Computed values

Q: What does HISS give for a N substitutional on O in InGaZnO₄ [P2/m] (cation-ordered structure, O site coordinated by 2 Ga + 2 Zn (mean distance 2.03 Å), total magnetic moment 1 μB for q = 0 and 0 μB for q = -1) (remark: such values missed their lab check)?
A: The optical ionization energy (vertical) for electron detrapping from charge -1 is 2.51 eV and the E_em for hole capture at q = -1 (vertical, if radiative) is 1.53 eV.